Au₄Si (C222₁), germanium dopant on a silicon site, 1/6 substitution / vdW-DF-C09 / electronic density of states near the Fermi level (within about 0.4 eV) 0.153 states/eV per atom
WHfTeS₃ (Cm) / r2SCAN+rVV10 / electronic density of states near the Fermi level (within about 0.4 eV) 0.469 states/eV per atom / polycrystalline shear modulus in the Voigt-Reuss-Hill approximation 24.90 GPa / Young's modulus (Voigt–Reuss–Hill average) 60.95 GPa / Poisson's ratio from the Hill-averaged bulk and shear moduli 0.224
Ti5O9 (P-1), Zr substituting for Ti (site 6 of 6), 1 in 10 / r²SCAN / electronic density of states near the Fermi level (within about 0.4 eV) 0.397 states/eV per atom / spin polarisation of the electronic states near the Fermi level 67.37 % / net spin magnetisation per cell 3.997 μB / largest on-site spin moment 0.358 μB
Cu₂PSe₄ (I4̄2m) / HSE06 / electronic density of states near the Fermi level (within about 0.4 eV) 0.567 states/eV per atom
MgSe₂ (R3̄m), neutral magnesium vacancy, simulation box of 24 atoms / PBEsol / electronic density of states near the Fermi level (within about 0.4 eV) 0.359 states/eV per atom
Sr₂CaLaNi₈ (R3m) / r²SCAN / electronic density of states near the Fermi level (within about 0.4 eV) 0.731 states/eV per atom / E_mix (ref. Ca₃LaNi₈ and Sr₃LaNi₈, both R3m) 7.164 meV atom⁻¹
Ag₃SF₂ (C2/m), selenium dopant on a sulfur site, 1/5 substitution / r2SCAN-L / electronic density of states near the Fermi level (within about 0.4 eV) 0.257 states/eV per atom
Sc10Ga3Sb3 (P-62m), neutral Sc-on-Sb antisite, 32-atom cell / r2SCAN+SOC / electronic density of states near the Fermi level (within about 0.4 eV) 0.812 states/eV per atom
Fe₃Co₂Ni₇ (Amm2) / HSE03 / electronic density of states near the Fermi level (within about 0.4 eV) 0.239 states/eV per atom / spin polarisation of the electronic states near the Fermi level -16.79 % / largest on-site spin moment 3.382 μB
Ta₃Zr₃GaBi₂ (P6̄2m) / AM05 (remark: doubtful: the cell's symmetry or starting geometry may have kept it from a lower structure) / electronic density of states near the Fermi level (within about 0.4 eV) 0.930 states/eV per atom
Ti₃Se₅ (P1̄), iodine dopant on a selenium site (site 3 of 5), 1/20 substitution / r²SCAN / electronic density of states near the Fermi level (within about 0.4 eV) 0.631 states/eV per atom
Au₉CuIn₂ (P4/mmm) / HSE06 / electronic density of states near the Fermi level (within about 0.4 eV) 0.266 states/eV per atom